DFT results

According to ωB97M-V//ωB97X-D3(BJ), electron-impact ion-pair formation from gas-phase RuO(OH)₂ yielding RuO(OH)⁺ and OH⁻ (remark: not checked against measurements; a ground state's spin is unsure) has a thermochemical threshold at 0 K of 9.95 eV.
According to r²SCAN on HSE06 geometries, the Siᵢ defect in 3C-silicon carbide [F4̄3m] (3C polytype, charge +1, spin 1/2, about Cs symmetry, nucleus: Si with 3 C at 1.75 to 1.95 Å and 4 Si at 2.14 to 2.48 Å, part of the defect and with the most spin) (remark: this charge is never the stable one; the state is in doubt; the isotropic part lacks core polarization) has an isotropic part of the ²⁹Si hyperfine tensor of -566 MHz and an anisotropic ²⁹Si hyperfine constant b (A∥ = a + 2b) of -46.7 MHz.
According to scalar-relativistic r²SCAN, the Mo–Au pair (neutral atoms, isolated) (for the lowest-energy unrestricted determinant found) has a difference between the numbers of majority- and minority-spin electrons at 0.35 Å of 1, a difference between the numbers of majority- and minority-spin electrons at 0.4 Å of 3, a difference between the numbers of majority- and minority-spin electrons at 0.45 Å of 3, a difference between the numbers of majority- and minority-spin electrons at 0.5 Å of 3, a difference between the numbers of majority- and minority-spin electrons at 0.6 Å of 3 and a difference between the numbers of majority- and minority-spin electrons at 0.7 Å of 5.
At the harmonic transition-state theory on RPBE//rev-vdW-DF2 level, the reaction Ru(Me-amd)2(CO)2* → Ru(Me-amd)2(CO)* + CO* on Al-terminated RuAl(100) (Me-amd: N,N'-dimethylacetamidinate) (remark: DFT didn't follow the whole path) shows a log10 of the forward rate coefficient in s⁻¹ at 200 °C of 2.4, a log10 of the forward rate coefficient in s⁻¹ at 300 °C of 4.3, a log10 of the forward rate coefficient in s⁻¹ at 400 °C of 5.6, a log10 kb (s⁻¹ per site, unit coverages) at 300 °C of -11.0 and a base-10 logarithm of the reactive sticking coefficient at 300 °C of -17.5.
According to r2SCAN, an O atom (bonded to 2 Ga and 1 Zn; 3.13 Å from the defect) at interstitial H (charge -1; as H on metal; nearest metals Ga at 1.5 Å, Ga at 2.0 Å, Ga at 3.2 Å, Zn at 3.3 Å and Ga at 3.6 Å) in amorphous Ga-Zn mixed oxide with a molar Ga-to-Zn ratio of 5:1 (remark: such values missed their lab check; a learned potential made the glass; usually not the lowest form at this charge; includes a lasting rearrangement of the glass) has a ¹⁷O quadrupolar coupling constant C_Q of 4.71 MHz and an asymmetry parameter of the nuclear quadrupole interaction of 0.63.
At the HSE06 on r²SCAN geometries level, the 24 Ga atoms in amorphous-phase InGaZnO₄ (undefected host, quenched structure no. 3) (remark: such values missed their lab check; a learned potential made the glass) shows an all-site mean magnitude of C_Q (eQV_zz/h) for ⁷¹Ga of 17.1 MHz, a mean absolute ⁷¹Ga C_Q of the 20 GaO4 sites of 17.2 MHz and a mean absolute ⁷¹Ga C_Q of the 4 GaO5 sites of 16.3 MHz.
At the transition-state theory on r²SCAN+rVV10 level, one N2 molecule in borophosphosilicate glass (BPSG) with 3 B and 2 P atoms per 14 Si atoms (Si₂₈B₆P₄O₇₅ cell) (at the diffusion bottleneck of one supercell, ring containing 7 Si, 1 B, 3 P and 11 O, centred 2.39 Å from the nearest atom of the undistorted network, closest approach N···O 2.58 Å) (remark: not checked against measurements; the glass is a bond-switching model; uncertain by an order of magnitude or more; a real film may be far more permeable) shows a log10 of that cell's dilute-gas permeability in mol/(m s Pa) at 25 °C of -23.7, a log10 of that cell's dilute-gas permeability in mol/(m s Pa) at 200 °C of -20.4, a log10 of that cell's dilute-gas permeability in mol/(m s Pa) at 400 °C of -18.6 and a log10 of that cell's dilute-gas permeability in mol/(m s Pa) at 900 °C of -16.7.
At the HSE06 on r²SCAN geometries level, an O atom (bonded to 1 In and 2 Ga; 2.60 Å from the defect) at interstitial H (charge -1; as a hydroxyl; nearest metals Zn at 2.3 Å, In at 2.5 Å, Ga at 2.6 Å, In at 2.8 Å and In at 3.4 Å) in amorphous mixed oxide of indium, gallium and zinc in the atomic proportions 3:2:1 (remark: such values missed their lab check; a learned potential made the glass; it may ionize in a larger cell; metals trap two of the electrons, and in HSE06 such forms are almost never as stable as charge +1) shows a ¹⁷O quadrupolar coupling constant C_Q of 3.24 MHz.